Simulation summary

MoSiGe [P3212], +1.5% biaxial strain in the (11-20) plane
functional: r²SCAN
strain energy: 8.627 meV per atom
mean in-plane stress (negative in compression): 6.404 GPa

Cu$_{7}$Sn$_{3}$ [C2/m, No. 12], +3% uniaxial strain along [001]
functional: GGA-PBEsol
remark: doubtful: the k-mesh, or the interpolation on it, may be too coarse
strain energy: 0.607 meV per atom
σ$_{uniaxial}$ (tensile > 0): 0.195 GPa

Pb2Zr3O8 [C2/m], +1% biaxial strain in the (010) plane
functional: r²SCAN
strain energy: 0.996 meV per atom
mean in-plane stress (negative in compression): 1.226 GPa

Na$_{2}$Hg$_{2}$CaBi$_{2}$ [R-3m, No. 166], +2% biaxial strain in the (0001) plane
functional: HSE
remark: doubtful
strain energy: 5.155 meV per atom